DFT results

Compound; Symmetry; System; Method; Remark; Result
PdNiCuIn2; #156; Ag replacing Pd (next to 4 Cu, 4 In and 3 Ni), 16.7% Ag; HSE03; -; near-Fermi-level density of states (DOS, window half-width ≈ 0.4 eV) 0.379 states/eV per atom
VPt2Pd; #123; -; vdW-DF2; -; "near-Fermi-level density of states (DOS, window half-width ≈ 0.4 eV) 1.038 states/eV per atom; spin polarization P close to the Fermi level 63.47 %; largest local magnetic moment (spin contribution) 1.312 Bohr magnetons"
body-centered cubic V; -; substitutional Ti, 12.5% Ti; r2SCAN+D3(BJ); -; near-Fermi-level density of states (DOS, window half-width ≈ 0.4 eV) 1.635 states/eV per atom
AgIn3Sn2S8; R3m; Bi substituting for Sn (6-fold site), 1 in 4; optB88-vdW; -; near-Fermi-level density of states (DOS, window half-width ≈ 0.4 eV) 0.077 states/eV per atom
HfZrCS; #187; -; HSE06; -; near-Fermi-level density of states (DOS, window half-width ≈ 0.4 eV) 0.175 states/eV per atom
ScAuIn5; #123; -; r2SCAN; -; near-Fermi-level density of states (DOS, window half-width ≈ 0.4 eV) 0.418 states/eV per atom
AgGa2Al5; #12; -; optB88-vdW; -; near-Fermi-level density of states (DOS, window half-width ≈ 0.4 eV) 0.347 states/eV per atom
Y2Pd4CuGa3; #21; Ag replacing Pd (site 2 of 3), 1 in 12; PBEsol; doubtful: it relaxed to a cell whose proportions differ from the given one's by over 8%; near-Fermi-level density of states (DOS, window half-width ≈ 0.4 eV) 0.528 states/eV per atom
Pt2Sn3; #194; -; HSE06; -; near-Fermi-level density of states (DOS, window half-width ≈ 0.4 eV) 0.261 states/eV per atom
VIr3; #221; Fe replacing Ir, 4.17% Fe; PBEsol; -; near-Fermi-level density of states (DOS, window half-width ≈ 0.4 eV) 0.679 states/eV per atom
HfZrTiTe6; #156; neutral Hf-site vacancy, 36-atom cell; optB88-vdW; -; near-Fermi-level density of states (DOS, window half-width ≈ 0.4 eV) 0.500 states/eV per atom
Au7AgIn2Sn2; C2/m; Bi substituting for Sn, 1 in 4; HSE06; doubtful; near-Fermi-level density of states (DOS, window half-width ≈ 0.4 eV) 0.288 states/eV per atom